Simulation summary

1. 4H-SiC, As-for-Si substitution (AsSi), 4H, Si(k) site, q = +1: GGA-PBEsol As-C bond length (4 nearest C atoms) 1.93 Å, As–C bond-stretching force constant (4 nearest C neighbours) 11.0 eV/Å²
2. C [Fd-3m], interstitial As, charge +1, 2 unpaired electrons: r2SCAN meta-GGA dNN(As–C) 1.71 Å, bond-stretching force constant k between As and its nearest C neighbor 36.2 eV/Å², interatomic distance r(As–C) to the 2nd through 3rd closest C atoms 1.76 Å, radial force constant kr between As and each of the 2nd to 3rd closest neighbouring C atoms 30.4 eV/Å², distance between As and its 4th closest C neighbour 1.79 Å, spring constant along the line from arsenic to the 4th closest carbon atom 26.5 eV/Å²